Computed values

PbNbS2 (P-3m1) by r²SCAN => formation energy -0.96 eV/atom
thorium rhodium phosphide (ThRhP) (P63/mmc, #194) by r²SCAN => formation energy -1.45 eV/atom
lanthanum rhodium germanide (LaRh3Ge) (P4mm, #99) by r²SCAN => formation energy -0.69 eV/atom
thallium beryllium fluoride (TlBeF5) (I-4, #82) by r2SCAN+rVV10 => formation energy -2.64 eV/atom
Hg3Te2IBr (C2/m) by r2SCAN+rVV10 => formation energy -0.35 eV/atom
lithium tantalum nitride (LiTaN2) (R-3m, #166) by r²SCAN => formation energy -1.23 eV/atom
Dy3Y2Pd2Pb (I-42m) by r²SCAN => formation energy -0.71 eV/atom
lithium magnesium tantalum oxide (LiMg5TaO8) (Immm, #71) by r²SCAN => formation energy -2.90 eV/atom
NeWS2 (P-6m2, #187) by r2SCAN+D4 => formation energy -0.68 eV/atom
potassium niobium sulfide (KNb2S4) (P-6m2, #187) by r²SCAN => formation energy -1.45 eV/atom
neodymium magnesium titanium oxide (Nd2MgTiO6) (P21/m, #11) by r²SCAN => formation energy -3.50 eV/atom
NaCN2H (Pbcm, #57) by r²SCAN => formation energy -0.35 eV/atom